Relaxed structures from a DFT study of these cases:
- bulk wurtzite ZnO; stress-free
- bulk NiAs-type MoN; stress-free
- a shorted capacitor of wurtzite ZnO (0001) between N-ended MoN(0001) electrodes; 8 cation planes thick, NiAs-type MoN strained to fit the film, abrupt single-domain model

They can include metastable forms, forms that only their symmetry keeps from distorting, and reference structures, such as a clean host or a free molecule. Many lattices were held, and may come from another functional. Learned potentials proposed many of the starting structures, and made any amorphous part.

A periodic stack of film and electrode (12 Mo, 16 N, 24 O and 24 Zn atoms), relaxed in r2SCAN+rVV10 with its third lattice vector free:
76
Lattice="0 5.5898 0 -4.8409 2.7949 0 -1.5692 -1.7929 30.5684" pbc="T T T"
Zn -4.779 2.842 0.025
O -1.542 0.965 0.074
O -3.211 5.526 1.932
O -1.656 2.887 1.958
O -4.729 2.857 2.056
Zn -1.606 0.971 2.361
Zn -4.804 6.53 2.408
Zn -3.177 3.776 2.682
O -1.606 0.971 4.417
O -4.821 6.547 4.448
O -3.203 3.767 4.631
Zn -4.866 2.814 5.057
Zn -1.559 2.803 5.089
Zn -3.205 5.671 5.096
O -4.835 2.826 7.054
O -1.581 2.823 7.075
O -3.205 5.643 7.079
Zn -3.211 3.762 7.637
Zn -1.587 0.967 7.696
Zn -4.821 6.564 7.689
O -3.21 3.761 9.633
O -1.593 0.966 9.672
O -4.822 6.558 9.667
Zn -4.814 2.833 10.275
Zn -1.602 2.834 10.266
Zn -3.21 5.617 10.266
O -1.589 2.828 12.247
O -3.199 5.617 12.247
O -4.812 2.825 12.253
Zn -1.587 0.964 12.862
Zn -3.2 3.757 12.872
Zn -4.812 6.549 12.863
O -1.581 0.966 14.839
O -3.2 3.747 14.847
O -4.801 6.54 14.841
Zn -4.816 2.813 15.462
Zn -1.578 2.828 15.47
Zn -3.184 5.611 15.466
O -4.85 2.8 17.427
O -1.586 2.858 17.436
O -3.164 5.595 17.431
Zn -1.587 0.977 18.112
Zn -3.222 3.739 18.107
Zn -4.792 6.538 18.111
N -1.588 1.861 20.006
N -3.982 3.311 19.998
N -1.586 4.697 19.998
N -4.049 6.116 19.996
Mo -3.2 1.899 21.238
Mo -3.202 4.709 21.237
Mo -5.646 6.087 21.248
Mo -5.618 3.289 21.25
N -4.026 0.513 22.621
N -3.991 3.297 22.641
N -1.609 -0.892 22.69
N -1.588 1.888 22.72
Mo -3.293 1.87 24.118
Mo -5.525 3.247 24.131
Mo -3.302 4.728 24.104
Mo -5.537 6.142 24.131
N -2.38 0.501 25.54
N -2.388 3.302 25.524
N -4.833 4.695 25.592
N -4.811 1.893 25.651
Mo -3.173 1.906 26.997
Mo -5.639 3.313 27.01
Mo -3.197 4.694 26.985
Mo -5.635 6.07 27.023
N -2.423 0.513 28.224
N -2.401 3.31 28.213
N -4.803 4.675 28.24
N -4.809 1.909 28.297
O -4.758 1.956 29.675
Zn -3.07 1.01 30.425
Zn -4.735 3.93 30.369
O -6.362 4.793 30.54
